DFT results

diamond cubic Si (Fd-3m), Zn on Si's site next to Zn on Si's site, charge +1, spin 1/2, about C2h symmetry, nucleus: Si with 3 Si at 2.33 to 2.36 Å and 1 Zn at 2.41 Å, 4.05 Å from the atom with the most spin, mean of 4 alike | PBEsol on HSE06 geometries (remark: probably depends on the cell's size; sensitive to the k-mesh) | Voronoi atomic spin population ρ: 0.026 electrons